Simulation summary

| Crystal | System | Method | Remark | Result |
|---|---|---|---|---|
| non-crystalline SiO2 with free OH at an areal density of 1.4 nm⁻² | etch step (*O)2SiF2 + HF(g) + H2O(g) → (*O)SiF3 + *OH + H2O(g) (HF breaking the Si-O back bond, with H2O as the proton's relay; once the site has reacted with 1 HF), at the Si atom initially bonded to two F (1.58, 1.58 Å) and two O (1.59, 1.60 Å), 1.60 Å bond cleaved, 1.45 nm² surface cell | r2SCAN+rVV10 | not checked against measurements; one patch of a glass that a learned potential made; one site of one small amorphous model; the surface is metastable, as it has a lower form | E(slab with both reactants co-adsorbed) − E(slab) − ΣE(isolated molecules) -1.24 eV; reaction energy from separated reactants to separated products -0.42 eV; ΔE_rxn (separated reactants → separated products, best site found) -0.57 eV; energy change on forming the adsorbed products from the separated reactants -1.62 eV |
| (0001) face of beta-Si3N4 carrying 6.0 NH2 and 6.0 NH groups per square nanometer | etch step (*N)2(*NH)SiCl + HCl(g) + H2O(g) → (*N)(*NH)SiCl2 + *NH + H2O(g) (HCl breaking the Si-N back bond (to *N), with H2O as the proton's relay), cell area 1.50 nm² | rev-vdW-DF2//r2SCAN+rVV10 | not checked against measurements; a proton is already shared or passed in the adsorbed state | E(slab with both reactants co-adsorbed) − E(slab) − ΣE(isolated molecules) -1.69 eV |